First-principles data

SiH3(NiPr2)(ads) on surface-fluorinated monoclinic-phase HfO2(-111) with 18.3 F per 100 Å², adsorbed without dissociation, 0.76/nm²; r²SCAN+rVV10 (remark: not checked against measurements; the surface is metastable, as it has a lower form; a bond of the surface opens); binding energy to the surface (negative if bound) -0.91 eV
SiF4 adsorbed on Si(111)-(1×1)-H with monolayer H termination of the top Si atoms, adsorbed without dissociation, 0.87/nm²; r²SCAN+rVV10 (remark: not checked against measurements); binding energy to the surface (negative if bound) -0.17 eV
PCl3 adsorbed on α-cristobalite SiO2(101) with 4.9 single silanols per nm², coverage 0.61 per nm², intact; RPBE-D3//r²SCAN+rVV10 (remark: the same calculation in r2SCAN+rVV10 missed its lab check); binding energy to the surface (negative if bound) -0.38 eV
AsH2(tBu) adsorbed on hydroxylated α-Al2O3(0001), with 15.3 bridging OH per nm², adsorbed without dissociation, 0.73/nm²; ωB97M-V//r²SCAN+rVV10 (remark: not checked against measurements); binding energy to the surface (negative if bound) -0.55 eV
SiMe3(OMe) adsorbed on bare Mo(110), adsorbed without dissociation, 0.89/nm²; RPA@PBEsol//r²SCAN+rVV10 (remark: not checked against measurements); binding energy to the surface (negative if bound) -0.64 eV
HF adsorbed on Ru(0001) precovered with 11.8 O per nm², 1.02 nm² cell; r²SCAN+rVV10//rev-vdW-DF2 (remark: the same calculation in rev-vdW-DF2 missed its lab check on clean surfaces); ΔE_ads (negative for stable adsorption) -0.27 eV; ΔE_ads relative to the clean surface (positive = weaker adsorption) 0.05 eV